Calculations on a substitutional Zn impurity at the Al site (site 2 of 4) in Ag2CuAl9 in P4/mmm (1 in 36) with PET-MAD-S 1.6 (machine-learned potential) yield a substitution energy of 0.03 eV.
With MACE-MPA-0+D3(BJ) (machine-learned potential), we obtain for Cl substituting for Se in Sb4SeTe5 in P2/m (1 in 4) a substitution energy of -0.46 eV.
With vdW-DF-cx, we obtain for a substitutional Al impurity at the Si site (site 3 of 5) in Sn2Si5Ge7 in Cm (1 in 15) (remark: doubtful: it includes the strain energy of another functional's geometry) a substitution energy of -0.30 eV.
Calculations on Bi substituting for Ge in Ge2As2Te5 in P-3m1 (1 in 8) with rev-vdW-DF2 yield a substitution energy of 0.31 eV.
With PBEsol, we obtain for a substitutional F impurity at the O site (site 1 of 2) in YScO3 in R32 (1 in 18) a substitution energy of 1.40 eV.
Calculations on a substitutional Si impurity at the N site (site 1 of 4) in GaAl5N4As2 in P3m1 (1 in 16) with PBE (remark: doubtful) yield a substitution energy of 3.79 eV.
Calculations on a substitutional Ti impurity at the Sc site in ScHf3 in P6_3/mmc (1 in 6) with PBE yield a substitution energy of 0.12 eV.
Calculations on Sb substituting for Se (next to 3 Ti) in TiSnSe4 in P-3m1 (1 in 16) with PBE+D3(BJ) yield a substitution energy of 1.55 eV.
Calculations on a substitutional O impurity at the N site in Al3NP2 in C222 (1 in 4) with PBEsol yield a substitution energy of -1.42 eV.
Calculations on a substitutional Cr impurity at the Re site in MgTaReZn in F-43m (1 in 8) with PBEsol yield a substitution energy of 1.11 eV.
Calculations on a substitutional Sn impurity at the Ge site in WGe2 in I4/mmm (1 in 18) with r2SCAN yield a substitution energy of 0.97 eV.
With SevenNet-0+D3(BJ) (machine-learned potential), we obtain for a substitutional I impurity at the Se site in Sn2S3Se in Pmc2_1 (1 in 4) a substitution energy of -0.40 eV.
Calculations on Na substituting for Zr in ZrTiC2 in R-3m (1 in 7) with PBEsol (remark: doubtful: it includes the strain energy of another functional's geometry) yield a substitution energy of 7.20 eV.
Calculations on a substitutional Co impurity at the Pd site in PdCd3 in Pm-3m (1 in 8) with RPBE (remark: doubtful: it includes the strain energy of another functional's geometry) yield a substitution energy of 2.19 eV.
Calculations on a substitutional Si impurity at the Ge site (10-fold site) in MgAu2TiGe2 in R3m (1 in 8) with LDA (remark: doubtful: it includes the strain energy of another functional's geometry) yield a substitution energy of 0.01 eV.
With LDA, we obtain for Cd substituting for Al (4-fold site) in PtCuAl4 in R-3m (1 in 16) a substitution energy of 1.20 eV.
Calculations on a substitutional Cr impurity at the W site (site 1 of 2) in WSiC2 in P3m1 (1 in 8) with PBEsol yield a substitution energy of -0.13 eV.
Calculations on a substitutional N impurity at the O site (4-fold site) in InAlO3 in P6_3/mmc (1 in 18) with SevenNet-l3i5 (machine-learned potential) yield a substitution energy of 4.68 eV.
With LDA, we obtain for a substitutional Cs impurity at the K site in perovskite KMgF3 in Pm-3m (1 in 7) (remark: doubtful: it includes the strain energy of another functional's geometry) a substitution energy of 0.58 eV.
Calculations on a substitutional P impurity at the O site (site 1 of 2) in HfZrGe2O8 in I-4 (1 in 16) with PBE+rVV10L (remark: doubtful: it includes the strain energy of another functional's geometry) yield a substitution energy of 6.61 eV.
Calculations on Ni substituting for Fe in FePd in R-3m (1 in 16) with MACE-MPA-0 (machine-learned potential) yield a substitution energy of -0.13 eV.
With PBE, we obtain for a substitutional Ru impurity at the Ta site (site 1 of 2) in TaNbC2 in P-6m2 (1 in 9) a substitution energy of 2.35 eV.
With vdW-DF2, we obtain for a substitutional Zn impurity at the In site in InAl3AsSb3 in R3m (1 in 4) (remark: doubtful: it includes the strain energy of another functional's geometry) a substitution energy of -0.08 eV.
With optB88-vdW, we obtain for a substitutional Bi impurity at the Se site (site 3 of 3) in Pt3SSe3Te2 in P3m1 (1 in 12) (remark: doubtful: it includes the strain energy of another functional's geometry) a substitution energy of 0.38 eV.
With r2SCAN, we obtain for a substitutional Sn impurity at the Sb site (site 3 of 4) in Al3AsSb2 in P3m1 (1 in 12) (remark: doubtful: it includes the strain energy of another functional's geometry) a substitution energy of 1.28 eV.
Calculations on Cl substituting for N in Zr3CN2 in I4/mmm (1 in 10) with LAK (remark: doubtful: it includes the strain energy of another functional's geometry) yield a substitution energy of 3.37 eV.
Calculations on a substitutional Ba impurity at the La site in LiLaSb2 in P4/nmm (1 in 8) with RPBE (remark: doubtful: it includes the strain energy of another functional's geometry) yield a substitution energy of 0.86 eV.
With SevenNet-l3i5 (machine-learned potential), we obtain for a substitutional Al impurity at the Ge site in Cd2SnGeO6 in R3 (1 in 4) a substitution energy of -2.40 eV.
With revPBE, we obtain for a substitutional Pb impurity at the Cu site in MgCuP in Pnma (1 in 8) (remark: doubtful: it includes the strain energy of another functional's geometry) a substitution energy of 3.23 eV.
Calculations on a substitutional As impurity at the C site (site 6 of 6) in TiSiC2 in P3m1 (1 in 24) with PBEsol yield a substitution energy of 1.94 eV.
With PBEsol, we obtain for Ta substituting for Zr in ZrNbO4 in P-4m2 (1 in 4) a substitution energy of 3.06 eV.
Calculations on a substitutional Mo impurity at the Hf site in HfZrCN in R3m (1 in 7) with PBE yield a substitution energy of 2.45 eV.